LiCu2Sn (P63/mmc), spin-orbit: if heavy by Ziman's formula (on r²SCAN's electron-phonon coupling, with PBEsol's spin-orbit correction) -> (1/ρ)(dρ/dT) of the phonon-limited resistivity at 300 K in r2SCAN with any SOC correction 0.361 % per K
Ag-Zn compound AgZn$_3$ (Pnma, #62) by r2SCAN -> orientationally averaged coefficient of linear thermal expansion α$_L$ at 300 K from fully quasiharmonic r²SCAN calculations 28.9 ppm/°C, absolute ratio of negative- to positive-Grüneisen mode contributions to thermal expansion at 300 K, calculated with r²SCAN 0.00 %, tensile modulus × squared mean CLTE (300 K, r2SCAN) 55.2 J/(m³ K²)
WAl (P4/nmm) by r2SCAN -> net magnetization 0.0 μB/atom
palladium tin oxide (Pd$_3$SnO$_8$) (P2, #3) by HSE06 -> calculated band gap 1.5 eV
ordered Sr$_{3.5}$Ca$_{0.5}$IrO$_6$ (R32, #155) by r2SCAN -> calculated density 6.38 g/cm3, energy relative to the most stable decomposition products 2 meV/atom, cohesive energy per atom 5.40 eV per atom
sodium gallium phosphide (Na$_3$GaP$_2$) (Ibam, #72) by r²SCAN+rVV10 -> bulk modulus K 27 GPa
lithium titanium oxide (Li$_5$Ti$_8$O$_{16}$) (P-42m, #111) by r2SCAN -> E$_{form}$ -3.0 eV per atom
rubidium copper vanadium telluride (RbCu$_2$VTe$_4$) (Ama2, #40) by r2SCAN -> shear modulus 8 GPa, modulus of elasticity in tension 21 GPa